Within r2SCAN+U, MnSnF6 in R-3, no. 148 is found to have a largest atomic moment of 4.28 μB, a magnetisation of 0.00 T and a lead of parallel spins over the best other order of -3 meV per magnetic atom. CoIn4 in Im-3m, no. 229 was studied in r2SCAN+rVV10, where its largest atomic moment equals 1.26 μB, its magnetisation equals 0.13 T, its size of the spin polarisation at Fermi level equals 2 % and its lead of parallel spins over the best other order equals 112 meV per magnetic atom.